{"formula": "C10H8N2O2Te", "sg": "P-1", "xc": "mBEEF", "remark": "doubtful: it includes the strain energy of another functional's geometry", "energy of formation [eV/atom]": -0.08}
{"formula": "Ba4SrMgN2Bi2", "sg": "Cmmm", "xc": "AM05", "energy of formation [eV/atom]": -0.91}
{"formula": "MnFe2Pt2Co5", "sg": "P4mm", "xc": "vdW-DF2", "remark": "doubtful: it includes the strain energy of another functional's geometry", "energy of formation [eV/atom]": 0.05}
{"formula": "MoIr", "sg": "R-3m", "xc": "r2SCAN", "energy of formation [eV/atom]": -0.12}
{"formula": "Cd4SnS4Te", "sg": "R3m", "xc": "rev-vdW-DF2", "energy of formation [eV/atom]": -0.55}
{"formula": "Ba6Bi3Se2", "sg": "I4/mmm", "xc": "r²SCAN+rVV10", "energy of formation [eV/atom]": -1.39}
{"formula": "Rb4NiCo2O6", "sg": "P-1", "xc": "PBE+U", "energy of formation [eV/atom]": -1.45}
{"formula": "HfNb3Co8Al4", "sg": "Pm-3m", "xc": "r2SCAN", "remark": "doubtful: it includes the strain energy of another functional's geometry", "energy of formation [eV/atom]": -0.51}
{"formula": "Al3Ga3Sb4As2", "sg": "P3m1", "xc": "LDA", "remark": "doubtful: it includes the strain energy of another functional's geometry", "energy of formation [eV/atom]": -0.19}
{"formula": "K2CaPbI6", "sg": "Fm-3m", "xc": "MACE-MPA-0 (machine-learned potential)", "energy of formation [eV/atom]": -1.34}
{"formula": "CuAgAl2Te4", "sg": "Aem2", "xc": "vdW-DF3-opt1", "remark": "doubtful: it includes the strain energy of another functional's geometry", "energy of formation [eV/atom]": -0.26}
{"formula": "Li2LaSbTe3S", "sg": "Pm", "xc": "PBEsol", "energy of formation [eV/atom]": -0.99}